First-principles data

Q: What does LDA give for an Ag dopant on a Cd site (Ag_Cd) in ordered Cd0.5Zn0.5O in Pna21, no. 33 (site fraction 1/8)?
A: The total spin magnetic moment of the cell is 1 μB and the highest spin moment of any atom is 0.275 μB.

Q: What does r2SCAN+rVV10 give for Co6TaZrSc4 in I4/mmm, no. 139?
A: The atomic volume is 15 Å³ per atom.

Task: estimate the r2SCAN result for the (10-11) InScO surface in R-3m, no. 166 (8.9 Å thick).
Answer: mean nearest-neighbor separation 2.309 Å, film thickness (nucleus to nucleus) 7.595 Å and minimum interatomic distance 2.020 Å

Q: What does mBEEF give for a (110)-oriented surface of plutonium monotelluride (PuTe) in Fm-3m, no. 225 (6.5 Å thick)?
A: The work function Φ is 3.1 eV.

Task: estimate the HSE06 result for a neutral Co antisite on the Au site (Co_Au) (8-fold site) in InAu2PdCo in P3m1, no. 156 (30-atom host supercell, chemical potentials taken from the elemental phases) (remark: doubtful: it includes the strain energy of another functional's geometry).
Answer: formation enthalpy 0.3 eV

Q: What does HSE06 give for the (110) surface of Ru4Ir5 in I4/mmm (11.4 Å film)?
A: The work function Φ is 5.5 eV.

Task: estimate the OFR2 result for an Al dopant on a B site (Al_B) in Fe5B2Si in I4/mcm, no. 140 (site fraction 1/8) (remark: doubtful).
Answer: total spin magnetic moment of the cell 39.53 μB

Q: What does r2SCAN+D3(BJ)-ATM give for the (10-10) surface of Ca3PdIn3Sn2 in P-62m (13.1 Å film) (remark: doubtful)?
A: The density of states N(E) averaged over approximately EF ± 0.2 eV is 0.476 states/eV per atom.

Q: What does HSE06 give for the (11-20) surface of Sr2PdAl in R3m (8.7 Å film)?
A: The computed energy gap is 0.0 eV.

Q: What does PBEsol give for an In dopant on an Ir site (In_Ir) in Cu3Au-type Ir3Ti (site fraction 1/24)?
A: The energy of substitution is 0.9 eV.

Q: What does r2SCAN+D3(BJ) give for Sn4AuAg11 in Pmmm, no. 47 (middle dopant pair)?
A: The density of states N(E) averaged over approximately EF ± 0.4 eV is 0.276 states/eV per atom.

Task: estimate the r2SCAN+rVV10 result for the (110) surface of Mo2RhNi in Pmmm (8.8 Å film).
Answer: work function Φ 5.0 eV